Simulation summary

| Formula | System | Method | Remark | Result |
|---|---|---|---|---|
| ZrSSe (S-Zr-Se from the bottom) on SnSe2 bilayer in AbC CbA stacking | sites lettered from the bottom, anions in capitals, strained to a common lattice | rev-vdW-DF2 | not checked against measurements | electrostatic potential jump from the vacuum below to the vacuum above -131.6 mV |
| hydroxylated α-Al2O3(0001) surface with 15.3 bridging OH groups per nm² | C atom (bonded to 3 H and N; one of 6 alike) of intact adsorbed Al(NMe2)3, coverage 0.73 per nm² | r2SCAN ΔSCF on r2SCAN+rVV10 geometries | not checked against measurements | ΔE_B(C 1s) relative to C bonded to 3 H and N in Al(NMe2)3(g) -1.81 eV; initial-state part of the C 1s shift (relative to C bonded to 3 H and N in gaseous Al(NMe2)3) -0.91 eV; final-state (screening) part of the C 1s shift (relative to C bonded to 3 H and N in gaseous Al(NMe2)3) -0.90 eV |
| the reaction H2O2* + Cl* → OOH* + HCl* on Mo(110) precovered with 8.9 Cl per nm² | 1.12 nm² cell | rev-vdW-DF2 | this method missed its lab check on clean surfaces' barriers; an adsorbed state may be short-lived; only a state on top of the layer, and a chemisorbed one may have been missed; the saddle has no imaginary mode on a rigid slab; the layer rearranges into a higher form than its reference, and a lower one may exist; a reactant or product has no intact minimum | ΔE‡ from the separately adsorbed reactants 0.60 eV |
| the reaction SiH2I2* → SiH2I* + I* on Ni/Si-terminated NiSi(111) precovered with 7.8 Ni per nm² | 1.16 nm² cell | RPBE//rev-vdW-DF2 | the path may rise further; only an estimate, as no saddle converged; further bonds break past the saddle | E_TS relative to the gas-phase reactant -2.42 eV |
| the reaction SiCl3CH3* → SiCl2CH3* + Cl* on Co/Si-terminated CoSi2(110) | - | RPBE//rev-vdW-DF2 | the reactant is unbound in this method, so this means little | activation energy (E_a) relative to the adsorbed reactant state 1.00 eV |
| initially clean Si(100)-p(2×2) (asymmetric dimers) with 10.2 Cl/nm² added | recoil ejection of Si from the surface, kick along the outward normal to the Si atom and not to its ligands, which has 1 Si-Si and 3 Si-Cl bonds to the surface or its ligands and lies 1.03 Å below the highest atom, 1.18 nm² cell at 0 K, one trajectory after a recoil of 4.316 eV | r2SCAN molecular dynamics | - | potential energy change ΔV at 50.89 fs along the trajectory 3.37 eV |
| the gas-phase dissociative electron attachment e⁻ + SnCl2(OMe2) → SnCl(OMe2)⁻ (as loosely held pieces) + Cl | - | CCSD(T)//ωB97X-D3(BJ) | not checked against measurements | thermodynamic threshold (T = 0 K) 3.07 eV |
| antipolar orthorhombic (Pbca) Hf0.5Zr0.5O2 with Tb on 6.25% of the cation sites and compensating vacancies on 1.56% of the O sites | stress-free, one quasi-random Hf15Zr15Tb2O63 cell | HSE06 on r2SCAN+rVV10 geometries | not checked against measurements | total energy relative to the ferroelectric orthorhombic phase (Pca21) -6.2 meV per formula unit |